Simulation summary

[HSE06] beta-Si3N4 in P63/m, (Hf_{Si}–Hf_{Si}) defect complex, charge -1, spin 1/2, about C1 symmetry, nucleus: N with 2 Si at 1.67 to 1.68 Å and 1 Hf at 2.02 Å, 2.02 Å from the atom with the most spin: p-orbital spin population in the atom's PAW sphere = 0.017 electrons
[HSE06] monoclinic HfO2 in P21/c, (Si_{Hf}–Ca_{Hf}) defect complex, charge -1, spin 1/2, about C1 symmetry, nucleus: O with 1 Si at 1.73 Å, 1 Hf at 2.24 Å and 1 Ca at 2.78 Å, with the most spin (remark: this charge is never the stable one): p-orbital spin population in the atom's PAW sphere = 0.424 electrons
[HSE06] ordered Hf0.5Zr0.5O2 in Pc, (V_{O}–Ga_{Hf}) defect complex, polar orthorhombic phase, Hf and Zr in alternate (001) planes, charge 0, spin 1/2, on the O site with 2 Hf and 1 Zr at a mean 2.11 Å, about C1 symmetry, nucleus: O with 1 Hf at 2.03 Å and 2 Zr at 2.04 to 2.13 Å, 2.75 Å from the atom with the most spin (remark: this charge is never the stable one): p-orbital spin population in the atom's PAW sphere = 0.015 electrons
[HSE06] wurtzite AlN in P63mc, (Zn_{Al}–Mg_{Al}) defect complex, charge +1, spin 3/2, about C1 symmetry, nucleus: N with 3 Al at 1.91 Å and 1 Mg at 2.25 Å, with the most spin (remark: the ground state is unsure): p-orbital spin population in the atom's PAW sphere = 0.433 electrons
[HSE06] beta-Ga2O3 in C2/m, Ca on Ga's site next to Ti on Ga's site, charge +1, spin 1/2, on the Ga site with 6 O at a mean 2.00 Å and the Ga site with 6 O at a mean 2.00 Å, about C1 symmetry, nucleus: O with 3 Ga at 1.84 to 1.97 Å, 2.79 Å from the atom with the most spin: p-orbital spin population in the atom's PAW sphere = 0.056 electrons
[HSE06] zircon-type HfSiO4, (H_{i}–B_{Si}) defect complex, charge +1, spin 1/2, about C1 symmetry, nucleus: O with 1 B at 1.55 Å and 2 Hf at 2.33 to 2.46 Å, with the most spin: p-orbital spin population in the atom's PAW sphere = 0.678 electrons
[HSE06] α-Al2O3, (Zn_{Al}–Ga_{Al}) defect complex, charge 0, spin 1/2, about C1 symmetry, nucleus: O with 2 Al at 1.81 to 1.89 Å, 1 Zn at 1.91 Å and 1 Ga at 2.01 Å, 4.1 Å from the atom with the most spin (remark: HSE06, which gave the structure, may spread the hole too far): p-orbital spin population in the atom's PAW sphere = 0.040 electrons
[HSE06] alpha-quartz SiO2 in P3221, C on Si's site next to Zr on Si's site, charge -1, spin 1/2, about C1 symmetry, nucleus: O with 1 C at 1.31 Å and 1 Zr at 2.00 Å, 1.31 Å from the atom with the most spin (remark: a lower, rearranged state exists): p-orbital spin population in the atom's PAW sphere = 0.064 electrons
[HSE06] monoclinic ZrO2 in P21/c, Cr on Zr's site, charge -2, spin 2, about C1 symmetry, nucleus: O with 1 Cr at 2.12 Å and 3 Zr at 2.14 to 2.25 Å, 2.12 Å from the atom with the most spin: p-orbital spin population in the atom's PAW sphere = -0.004 electrons
[HSE06] wurtzite GaN, (Ge_{Ga}–Ca_{Ga}) defect complex, charge +1, spin 1/2, about C1 symmetry, nucleus: N with 3 Ga at 1.96 to 1.98 Å and 1 Ca at 2.25 Å, with the most spin: p-orbital spin population in the atom's PAW sphere = 0.507 electrons
[HSE06] C-type Y2O3, (Hf_{Y}–Al_{Y}) defect complex, charge 0, spin 1/2, on the Y site with 6 O at a mean 2.28 Å and the Y site with 6 O at a mean 2.28 Å, about C1 symmetry, nucleus: O with 1 Hf at 2.08 Å and 3 Y at 2.27 to 2.33 Å, 4.16 Å from the atom with the most spin: p-orbital spin population in the atom's PAW sphere = 0.009 electrons
[HSE06] h-BN, (V_{B}–Be_{B}) defect complex, at the measured lattice, charge -1, spin 1/2, about C1 symmetry, nucleus: N with 1 B at 1.44 Å, 1 N at 1.59 Å and 1 Be at 1.75 Å, 2.66 Å from the atom with the most spin: p-orbital spin population in the atom's PAW sphere = 0.025 electrons
[HSE06] cubic diamond (C), (O_{C}–Al_{C}) defect complex, charge -2, spin 1/2, about C1 symmetry, nucleus: O with 1 C at 1.29 Å and 1 Al at 1.64 Å, part of the defect, 1.88 Å from the atom with the most spin: p-orbital spin population in the atom's PAW sphere = 0.073 electrons
[HSE06] A-La2O3, Sb_{La}, charge +1, spin 1/2, about C3v symmetry, nucleus: O with 5 La at 2.44 to 2.82 Å, 3.21 Å from the atom with the most spin, mean of 3 alike (remark: this charge is never the stable one): p-orbital spin population in the atom's PAW sphere = 0.020 electrons